First-principles data

[BEEF-vdW] Co₂Ti₂Y(100) surface (I4/mmm), film thickness 12.3 Å: density of states within about 0.2 eV of the Fermi level = 1.081 states/eV per atom
[HSE] KHS (potassium hydrosulfide) (R3m), Rb substitutional on K, on 1 of 12 sublattice sites: theoretical widest gap near the Fermi level = 4.484 eV, theoretical gap between filled and empty levels = 4.484 eV
[r2SCAN-L] 4H-NbSe2 (P-6m2), Te substituting for Se (site 3 of 4), 1 in 24: density of states within about 0.4 eV of the Fermi level = 0.754 states/eV per atom
[vdW-DF-C09] RuMg₂H₆(111) surface (Fm3̄m), film thickness 11.4 Å: theoretical band gap = 3.12 eV
[HSEsol] NiSrSi₂, (112̄0)-cut slab, slab thickness of about 10 Å, indexed in the ordered cell, Ni atoms nearest the surface replaced with Pt: theoretical band gap = 0.00 eV
[optPBE-vdW] In₉Y₂La (P4/mmm), Sn_In defect (site 3 of 4), sublattice concentration 1/18 (remark: doubtful: it includes the strain energy of another functional's geometry): substitution energy = -0.07 eV
[r²SCAN] PdNb₂ (I4/mcm): density of states within about 0.2 eV of the Fermi level = 1.036 states/eV per atom
[HSE] ZnCd₄S₄Te(100) surface (I4̄m2), film thickness 8.3 Å: surface energy = 0.32 J/m2
[r²SCAN] MgScGa6 (P4/mmm), Ge substituting for Ga (site 1 of 2), 1 in 24: density of states within about 0.4 eV of the Fermi level = 0.370 states/eV per atom
[GGA-PBEsol] In₄Cu₄TeSe₃S₄ (P1): energy of mixing from CuInSeS and CuInTeS in the P1 structure = 9.614 meV/atom
[r²SCAN] Ga₃WHf₂ (R3̄m): theoretical band gap = 0.00 eV
[GGA-PBEsol] InRuLa(101̄0) surface (P6̄2m), film thickness 19.3 Å: surface energy = 1.09 J/m2
[r2SCAN+SOC] IrHfCa(100) surface (P4/nmm), film thickness 9.0 Å: density of states within about 0.2 eV of the Fermi level = 0.855 states/eV per atom
[MACE-MPA-0 (machine-learned potential)] B₂AsP (P4̄m2), V_B[0] defect, 32-atom cell, μ_i = μ_i(pure element): formation energy = 1.96 eV
[EAM (force field)] Cu₄Pt₂Co(010) surface (Immm), film thickness 5.4 Å: surface energy = 2.17 J/m2
[r2SCAN+D3(BJ)] Hf3Sn2S7Se3 (P3m1), P substituting for Se (site 3 of 3), 1 in 9: substitution energy = 1.97 eV
[GGA-PBEsol] RbAmCO5 (P63/mmc), Zr substituting for Am, 16.7% Zr (remark: doubtful): density of states within about 0.4 eV of the Fermi level = 0.392 states/eV per atom, spin polarisation near the Fermi level = 91.07 %
[HSE06+D3(BJ)] Mo₂TiS₃Se₃ (Cm): theoretical gap between filled and empty levels = 0.573 eV
[AM05] Ru₂Mg₂P (C2/m), Oᵢ[0] defect, 30-site supercell: density of states within about 0.4 eV of the Fermi level = 0.414 states/eV per atom
[r²SCAN] SnTa₃ (Pm3̄n), Ir_Sn defect, sublattice concentration 1/8: density of states within about 0.4 eV of the Fermi level = 0.878 states/eV per atom
[GGA-PBEsol] HgCdBeS₃ (P3m1): bulk modulus = 66 GPa
[GGA-PBEsol] Ta₂Nb₃V₂C₇ (R3m): bulk modulus = 324 GPa
[optB88-vdW] CuYOSe (P4/nmm), Li_Cu defect, sublattice concentration 1/8 (remark: doubtful: it includes the strain energy of another functional's geometry): substitution energy = -2.01 eV
[mBEEF] TaCsP₂O₈ (C2/m), Pᵢ[0] defect, 48-atom cell, μ_i = μ_i(pure element) (remark: doubtful: it includes the strain energy of another functional's geometry): formation energy = 3.26 eV
[MACE-MPA-0 (machine-learned potential)] FeYGe₂ (R3̄m) (remark: not the ground state): formation energy = -0.48 eV/atom
[r²SCAN] Al₂GaSc₂N₅ (R3̄m), In_Ga defect, sublattice concentration 1/4: lattice constant a = 3.048 Å, lattice constant c = 36.95 Å, mean distance from the doped site to its 6 nearest neighbours = 2.210 Å, change in volume per atom = 1.818 %
[PBEsol+DMFT] Pt₂FeTi, (100)-cut slab, ~8 Å slab cut parallel to {110} of the tetragonal parent structure, with Mn occupying the outermost Fe sites: largest lasting moment of a d shell in the paramagnet = 4.004 μB, largest instantaneous moment of a d shell = 4.079 μB
[GGA-PBEsol] L12 Ni3Fe (Pm-3m), Ti substituting for Fe, 25% Ti: lattice constant a = 3.508 Å, mean distance from the doped site to its 12 nearest neighbours = 2.501 Å, change in volume per atom = 1.795 %
[MS0] Au₅Ba₂Sb₃ (P4̄m2) (remark: doubtful: it includes the strain energy of another functional's geometry): formation energy = -0.52 eV/atom
[GGA-PBEsol] GaZn₂Ru₄Ge (P4/mmm), V_Ge[0] defect, 32-atom cell, μ_i = μ_i(pure element): formation energy = 4.28 eV
[OFR2] HfCo₂Si₂ (I4/mmm), Bi_Hf defect, sublattice concentration 1/5: density of states within about 0.4 eV of the Fermi level = 0.562 states/eV per atom
[PET-OMat-S (machine-learned potential)] Al3In2P2Sb3 (Imm2): shear modulus (Hill average) = 28.60 GPa, Young's modulus (Hill average) = 72.64 GPa, highest zone-centre vibration of the computed cell = 407.2 cm⁻¹, energy of mixing from In5P2Sb3 and Al5P2Sb3 in the Imm2 structure = -1.920 meV/atom, Poisson's ratio (Hill average) = 0.270, Vickers hardness (empirical estimate) = 4.318 GPa